Calculations on Ga<sub>2</sub>Al<sub>5</sub>As<sub>7</sub> [C2, No. 5] (C2-ordered, unlike-pair fraction 43%) with MACE-MPA-0+D3(BJ) (machine-learned potential) yield a ΔE relative to the C2 ordered structure (48% unlike pairs) of -0.157 meV/atom.
With HSEsol, we obtain for In7P5As2 [C2] (C2 order with 43% unlike pairs) (remark: doubtful: it includes the strain energy of another functional's geometry) a ΔE relative to the C2 ordered structure (48% unlike pairs) of -0.295 meV/atom.